Simulation summary

Formula; Symmetry; Case; Method; Remark; E_surf [J/m^2]
Ni5Ge3; C2/c, monoclinic; (22-1) face, without spin polarization; DFT (r2SCAN); -; 1.55
Zr2RhAu3; P4mm, tetragonal; (112) face; DFT (r2SCAN); -; 1.67
carbon subsulfide (C3S2); Cmce, orthorhombic; (011) face; r2SCAN+rVV10; -; 0.13
AlB2-type BaGa2; -; (10-12) face; DFT (r2SCAN); -; 0.80
Ba17Cr12RhS36; P1, triclinic; (011) face; DFT (r2SCAN); may be polar; 0.64
Mn6Fe7; R-3m, rhombohedral; (02-21) face; DFT (r2SCAN); -; 2.17
Eu3H; P63/mcm, hexagonal; (21-31) face; DFT (r2SCAN); -; 0.63
Sc3PN; Cmcm; (011) surface; r2SCAN+rVV10; -; 1.60
Sr2V3O9; Cc, monoclinic; (010) face; r2SCAN+U+rVV10; -; 0.89
Ca4CoO6; R-3c, rhombohedral; (01-12) face; r2SCAN+rVV10; -; 1.43
AgReO4; I41/a; (213) surface; DFT (r2SCAN); -; 0.27
Na2Hf3Te6; C2/m; (131) surface; r2SCAN+rVV10; -; 0.47
Pd5PtSi; P4/mmm, tetragonal; (001) face; DFT (r2SCAN); -; 1.68
MoIr2; Cmcm, orthorhombic; (010) face; DFT (r2SCAN); -; 2.94
TbFeSi2; P21/m; (010) surface; DFT (r2SCAN); -; 1.44
RbTb2Ag3Te5; Cmcm, orthorhombic; (011) face; r2SCAN+rVV10; -; 0.47